Simulation summary

Compound, Case, Theory, Remark, Bulk energy of the parent phase with respect to monoclinic P21/c bulk [meV per cation]
unsupported 8-cation-layer HfO2 (100) slab cleaved from the tetragonal P42/nmc phase, "orientation given for a 3.6 × 3.6 × 5.2 Å bulk cell, each surface carrying 1 adsorbed NH3 per 37 Å²", PBEsol on r2SCAN+rVV10 geometries, not checked against measurements, 134.8